Simulation summary

r2SCAN meta-GGA run on ScSi2Zr2 in P4/mbm, no. 127 finished: shear modulus of elasticity = 89.6 GPa, E-modulus = 217 GPa, Poisson's ratio = 0.21, mass per unit volume = 5.01 g/cm^3, hydrostatic bulk modulus = 125 GPa, universal anisotropy index A^U = 0.25
r2SCAN meta-GGA run on AlLa16Mg3Ni4 in R3m, no. 160 finished: Al 3p electron count per atom (filled states) = 2.4, occupied Al 3p band centre relative to E_F = -1.61 eV
r2SCAN meta-GGA run on K2O4TmY in P2/m, no. 10 finished: electron m* at 8° relative to [10−1] = 0.65 m₀, electron m* at 13° relative to [101] = 0.75 m₀, m_e*[010] = 0.76 m₀
r²SCAN+rVV10 run on Nd4N2Te3 in Pnma finished: K/G = 2.28, speed of sound (longitudinal) = 3.67 km s⁻¹, transverse wave speed c_T = 1.93 km s⁻¹, average speed of sound = 2.16 km s⁻¹, Debye temp. = 214 K, κ_L,min = 0.46 W/m-K